Computed values

Formula	System	Theory	Remark	Mean nearest-neighbor distance of Y [Å]	Displacement of Y from the lattice site [Å]	Mean nearest-neighbor distance of the replaced atom in the undoped host [Å]
cubic SrTiO3 (Pm-3m) with Y on 3.7% of the Sr sites (6.2×10²⁰ cm⁻³)	periodic array of neutral dopants, at the undoped r2SCAN lattice, site symmetry m-3m	DFT-r2SCAN	not checked against measurements; forms that distort the whole host were lower	2.676	0.00	2.762